First-principles data

ordered Hg<sub>0.25</sub>Zn<sub>0.75</sub>S<sub>0.25</sub>Te<sub>0.75</sub> (P3m1) by MACE-MPA-0 (machine-learned potential) -> elastic stiffness coefficient c<sub>44</sub> 15.32 GPa, Hill-averaged Poisson ratio 0.332, polycrystalline longitudinal elastic wave velocity v<sub>l</sub> 3.365 km/s, transverse sound velocity v<sub>t</sub> of the polycrystalline aggregate 1.686 km/s, θ<sub>D</sub>^el 182.9 K
Sc<sub>4</sub>BiSb<sub>3</sub>Se<sub>4</sub> (I4mm) by SCAN (remark: doubtful: it includes the strain energy of another functional's geometry) -> formation enthalpy -1.19 eV per atom
In2AlBAs4 (Amm2), +0.75% biaxial strain in the (001) plane by r²SCAN0 -> strain energy 0.977 meV per atom, average in-plane normal stress (+ tensile, − compressive) 0.907 GPa
NbWGe<sub>2</sub>Si<sub>2</sub> (P4mm) by HSE03+SOC -> calculated VBM–CBM gap 0.00 eV
Cs<sub>2</sub>PdH<sub>3</sub>Cl (Amm2) by PBEsol -> formation enthalpy -0.65 eV per atom
2H-CuAlO2 (P63/mmc), +1.6% biaxial strain in the (10-10) plane, other dimensions held by HSEsol -> lowest zone-center optical phonon frequency (negative if imaginary) 80.11 cm^-1
Ta<sub>4</sub>CuPtAl<sub>4</sub> (Amm2) by HSE12 -> volume per atom 15.8 Å3/atom
ordered Hf<sub>0.5</sub>Zr<sub>0.5</sub>Co<sub>2</sub> (F-43m) by PBEsol (remark: without LO-TO splitting) -> highest phonon wavenumber at q = 0 (without LO–TO splitting) 321 cm^-1
CaLaAuZn (F-43m) by PBEsol -> elastic stiffness coefficient c<sub>44</sub> 28.30 GPa, isotropically averaged Drude plasma energy 3.872 eV, mean ρ<sub>0</sub> × λ over crystal directions 16.57 10⁻¹⁶ Ω m², Hill-averaged Poisson ratio 0.315, polycrystalline longitudinal elastic wave velocity v<sub>l</sub> 3.487 km/s, transverse sound velocity v<sub>t</sub> of the polycrystalline aggregate 1.813 km/s
LiHfNO (Pmmn) by SevenNet-l3i5+D3(BJ) (machine-learned potential) (remark: doubtful: the cell is unstable against strain in DFT) -> VRH shear modulus G 66.16 GPa, Young's modulus (Voigt–Reuss–Hill average) 170.0 GPa, Hill-averaged Poisson ratio 0.285, polycrystalline longitudinal elastic wave velocity v<sub>l</sub> 5.079 km/s, transverse sound velocity v<sub>t</sub> of the polycrystalline aggregate 2.786 km/s, θ<sub>D</sub>^el 422.4 K
Ni<sub>2</sub>AgIn (P4/mmm) by HSE12s -> elastic stiffness coefficient c<sub>33</sub> 154.8 GPa, elastic stiffness coefficient c<sub>44</sub> 82.36 GPa, Hill-averaged Poisson ratio 0.338, polycrystalline longitudinal elastic wave velocity v<sub>l</sub> 4.442 km/s, transverse sound velocity v<sub>t</sub> of the polycrystalline aggregate 2.198 km/s, θ<sub>D</sub>^el 302.0 K
SrPb<sub>3</sub>S<sub>4</sub> (R-3m) by mTASK -> calculated VBM–CBM gap 2.25 eV